Simulation summary

monoclinic hafnium dioxide (P2₁/c), complex formed by a Zr substitutional on Hf and a missing O atom (ZrHf–VO), charge -2, on the O site with 4 Hf at 2.14 to 2.25 Å, atom: Hf with 6 O at 2.11 to 2.24 Å, 2.0 Å from the defect
functional: DFT (r2SCAN)
remark: the ground state's spin is unsure; the vacancy's electrons may be shared out unevenly
ground-state q_Bader(Hf): 2.13 e
change in Hf Bader charge relative to the perfect crystal: -0.52 e